DFT results

[DFT-r2SCAN] Ga2 Sn1 V9 (Pmmm, orthorhombic): number of 3d electrons per vanadium atom in filled states = 4.0, EF-referenced center of mass of the occupied V 3d partial DOS = -1.52 eV, number of 4s electrons per gallium atom in filled states = 1.2, EF-referenced center of mass of the occupied Ga 4s partial DOS = -7.22 eV, number of 4p electrons per gallium atom in filled states = 2.8, EF-referenced center of mass of the occupied Ga 4p partial DOS = -2.81 eV
[DFT-HSE06] K3TlI4 (I4/mmm): calculated band gap Eg = 3.6 eV
[DFT-r2SCAN] Ba2 In1 La1 O5 (Cmc2_1, orthorhombic): B0 = 83 GPa
[r²SCAN+rVV10 shifted to the HSE06 gap] C20H24CdCl2N4O10 (P-1): calculated optical absorption onset relative to Eg = 0.05 eV, direct-transition absorption onset at α = 10 × 10⁴ cm⁻¹ = 2.85 eV, direct contribution to the absorption coefficient at 589 nm = 0.00 per μm, ideal solar cell efficiency η (thickness L = 0.5 μm, direct absorption) = 7.0 %
[DFT-r2SCAN] Pd12Cu6In (R-3): number of 5p electrons per indium atom in filled states = 2.0, EF-referenced center of mass of the occupied In 5p partial DOS = -3.75 eV
[DFT-r2SCAN] F6 In1 Tl1 (P-31c, trigonal): principal EFG component Vzz at the Tl site = -5.15 ×10²¹ V/m², electric field gradient asymmetry η at the thallium nucleus = 0.00, principal EFG component Vzz at the In site = -2.52 ×10²¹ V/m², electric field gradient asymmetry η at the indium nucleus = 0.00, magnitude of the In quadrupole coupling constant = 47.1 MHz, frequency of the uppermost In NQR line = 7.85 MHz
[DFT-r2SCAN] Ca3 Pd1 Pt8 (R-3m, rhombohedral): ΔHf = -0.8 eV atom⁻¹
[DFT-r2SCAN] CaS3O10 (P21/c): convex hull distance ΔE_hull = 0.0 meV/atom, cohesive energy Ec = 4.52 eV atom⁻¹, ρ_calc = 2.55 g/cm³